GW (G0W0 from PBE) run on NaGaF4 [R-3m, No. 166] finished: computed smallest valence-to-conduction band gap at the same k-point = 8.806 eV
PET-MAD-S 1.6 (machine-learned potential) run on Pb2ZrTiO6 [P4mm], -1% uniaxial strain along [110] finished: atomic volume = 13.6 A^3/atom
GGA-PBEsol run on Zn5STe4 [R3m, No. 160] finished: computed bandgap = 0.49 eV
r²SCAN run on inverse spinel cobalt orthotitanate [Imma, No. 74] finished: magnetization M = 0.00 μ_B/atom
PET-MAD-S 1.6 (machine-learned potential) run on YSc2In2N5 [R3m, No. 160], -3% biaxial strain in the (0001) plane finished: atomic volume = 11.9 A^3/atom
GFN1-xTB (tight binding) run on NbWS2Se2, sheet, +0.75% biaxial strain in its plane finished: average DOS within approximately ±0.2 eV of the Fermi level = 0.771 states/eV per atom, strain energy Es = 1.174 meV per atom, mean in-plane 2D stress (positive = tensile) = 0.676 N/m
GGA-PBE run on HfSiC2 [P3m1, No. 156] finished: cell length a = 3.332 angstrom, c-axis length = 11.03 angstrom, mass density = 7.219 g/cm^3, mean nearest-neighbour (NN) spacing = 1.984 angstrom
GGA-PBE run on TaNbCN [Pmm2, No. 25], -1% uniaxial strain along [010] finished: distance from N to its farthest first-shell neighbor = 2.263 angstrom, average lateral strain = 0.160 %
GGA-PBE run on GaAl2N3 [Immm, No. 71] finished: cell length a = 2.928 angstrom, b-axis length = 4.139 angstrom, c-axis length = 8.790 angstrom, mass density = 5.166 g/cm^3, mean nearest-neighbour (NN) spacing = 2.043 angstrom
GGA-PBE run on EuZn2PAs [P3m1, No. 156], +2.4% shear strain between [11-20] and [1-100] finished: mean nearest-neighbour (NN) spacing = 2.591 angstrom, shortest As nearest-neighbour distance = 2.516 angstrom, distance from As to its farthest first-shell neighbor = 2.631 angstrom
GGA-PBEsol run on La3Ir4Fe4B6 [Fmm2, No. 42] finished: mass density = 11.21 g/cm^3, mean nearest-neighbour (NN) spacing = 2.222 angstrom, cell length a = 5.378 angstrom, b-axis length = 9.668 angstrom, c-axis length = 16.79 angstrom, mean distance d_avg of the 4 nearest atoms from the Ir site = 2.201 angstrom
WC run on K2CdSiSe4 [I-4, No. 82] finished: me* = 0.27 m0